Computed values

According to r2SCAN+rVV10 shifted to the HSE06 gap, Eu2I3Br (P3m1) has a direct optical absorption onset E_onset at 1 μm⁻¹ of 3.08 eV, a computed energy difference ΔE (absorption onset minus band gap) of 0.13 eV, a direct optical absorption onset E_onset at 10 μm⁻¹ of 3.54 eV, a direct optical absorption coefficient α at λ = 589 nm of 0.00 per μm and a photovoltaic efficiency limit of a 0.5 μm film from direct optical transitions of 3.5 %.